Computed values

Compound & Space group & Case & Functional & Remark & Volume [Å³/atom] \\
\hline
rhombohedral Mg$_2$ZnHg$_4$Te$_7$ & R3m, no. 160 & - & r2SCAN & - & 34.0 \\
W2RuCu & P4/mmm & - & r2SCAN-L & - & 14.4 \\
cubic Hf$_3$GaC & Pm-3m, no. 221 & - & MS-B86bl & - & 17.3 \\
tetragonal NaCu$_2$VS$_4$ & P-42m, no. 111 & +2.4% uniaxial strain along [110] & SevenNet-l3i5 (machine-learned potential) & - & 24.9 \\
PdNi2In & P4/mmm & - & CHGNet 0.3.0 (machine-learned potential) & - & 14.4 \\
cubic CsRbV$_2$N$_4$ & F-43m, no. 216 & - & BLYP & - & 18.8 \\
rhombohedral TiSn$_3$S$_8$ & R-3m, no. 166 & - & MACE-MPA-0 (machine-learned potential) & - & 22.9 \\
Li2C2N2SeS & P1 & - & HSE06 & - & 22.2 \\
orthorhombic Ti$_7$In & Cmmm, no. 65 & at 3 GPa & GAM & - & 17.5 \\
CsTl2OCl & P4/mbm & - & LDA & - & 26.8 \\
hexagonal Mo$_4$GeC$_2$As & P-6m2, no. 187 & - & PBEsol & - & 13.1 \\
triclinic AgGaSO & P1, no. 1 & P1 order with 55% unlike pairs & SevenNet-0 (machine-learned potential) & doubtful: a label or description may not fit the structure that was computed & 17.7 \\